DFT results

| compound | symmetry | system | theory | result |
|---|---|---|---|---|
| ordered HfSnS1.5Se2.5 | P3m1 | As_{Se} defect (site 3 of 5), on 1 of 15 sublattice sites | HSE06+D3(BJ) | calculated widest gap near the Fermi level 0.665 eV; calculated gap between filled and empty levels 0.000 eV |
| Sr2MnGe2O7 | P-421m | P_{O} defect (site 2 of 3), on 1 of 28 sublattice sites | PBEsol | net spin moment of the cell 19 μB; largest spin moment on one atom 4.012 μB |
| MgRhZn | - | (001)-oriented film, roughly 14 angstroms thick, using the ordered phase's crystallographic axes, outermost magnesium atoms replaced by cadmium | rev-vdW-DF2 | work function 4.5 eV |
| TaNi6In | P4/mmm | - | SG4 | density of states within about 0.4 eV of the Fermi level 0.457 states/eV per atom |